crystal & space group & system & functional & remark & result \\
\hline
LuOs$_2$Si$_2$ & #139 & r2SCAN structure & HSE06 + Boltzmann transport with a constant mean free path & not checked against measurements & three-axis average of the transverse orbital MR at a field-mean free path product of 100 T nm 0.73 %; three-axis average of the transverse orbital MR at a field-mean free path product of 1000 T nm 20 %; ordinary (orbital) longitudinal magnetoresistance averaged over three axes at a field–mean-free-path product of 100 T nm 0.28 %; ordinary (orbital) longitudinal magnetoresistance averaged over three axes at a field–mean-free-path product of 1000 T nm 8.5 % \\
amorphous indium-gallium oxide (1:2 In:Ga) & - & O atom (bonded to 1 In and 2 Ga; 3.69 Å from the defect) at an O vacancy holding two H (charge 0; as two H on metals; the missing O was bonded to 4 Ga; nearest metals Ga at 1.6 Å, Ga at 2.1 Å, Ga at 2.3 Å, Ga at 2.3 Å and Ga at 3.2 Å) & r2SCAN & not checked against measurements; a learned potential made the glass; with the core hole its sign may differ & initial-state contribution to the O 1s binding energy shift from the average over O atoms in the defect-free film -0.02 eV; O 1s binding energy shift without final-state effects, relative to the same atom in the absence of the defect 0.18 eV \\